Sr3Sc2O6 (I4/mmm)
functional: r2SCAN with HSE06 band edges
remark: only lower bounds
p-type doping limit above the VBM: 0.43 eV
n-type Fermi-level limit below the conduction band edge: -0.08 eV

dimolybdenum nitride (Pmmn), Mo_N + N_Mo antisite pair, charge: 0
functional: r²SCAN
remark: ends as another defect, in which an exchanged atom lies far from the site that it was given
swap energy ΔE_swap for two nearby atoms: 9.89 eV

BeCd3Te4 (P-43m), Pr on the Cd site
functional: HSE06
remark: further charges may be stable; 4f levels left out
charge-state transition level (1+/1-) referenced to the VBM: 1.99 eV
charge-state transition level (1+/1-) under the CBM: 0.11 eV

zinc-blende Ge0.5Si0.5, Na on the Ge site
functional: r2SCAN with HSE06 band edges
remark: further charges may be stable
unpaired-electron count n_unp at a net charge of -1: 0.00
unpaired-electron count n_unp at a net charge of -2: 1

Ba3InSe4Br (I4/mcm), Se on Br's site
functional: r2SCAN+rVV10 with HSE06 band edges
emission FWHM at 300 K for electron capture in charge state 0: 0.42 eV

(10-11) MgZn2-type Os2Er surface, ErOs termination above Er
functional: r²SCAN
workfunction: 3.07 eV

(10-11) YRbTe2 surface (P6_3/mmc), half a plane of Y termination above Rb
functional: r2SCAN+rVV10
Δz of surface Y (positive away from the slab center): -0.66 Å

Au3Cu (Pm-3m), neutral vacancy on the Cu sublattice, Cu-rich growth conditions
functional: r²SCAN
formation energy without structural relaxation: 0.31 eV
total moment difference (final − initial): 0.0 Bohr magnetons